Computed values

At the PBEsol ΔSCF on r2SCAN+rVV10 geometries level, a C atom (bonded to O and Co; one of 2 alike) of intact adsorbed CoCp(CO)2 on bare Ge(100), with buckled dimers (p(2×2)) (coverage 0.78 per nm²) (remark: its lab check passed, but had no case like this; less sure, as electrons probably drifted into a level that the hole pulls down) shows a core-level C 1s binding energy (from the vacuum level of the adsorbate-free surface, calibrated to one measured line) of 292.48 eV.
According to DFT (r2SCAN), interstitial tungsten (W_i) in ordered Ga0.75Al0.25P (P-43m, no. 215) (an ordered alloy) has a distance from the W atom to its nearest neighbour, Ga (charge +3) of 2.60 Å, a distance from the W atom to its nearest neighbour, Ga (charge +2) of 2.53 Å, a distance from the W atom to its nearest neighbour, Ga (charge +1) of 2.54 Å and a distance from the W atom to its nearest neighbour, Ga (charge 0) of 2.51 Å.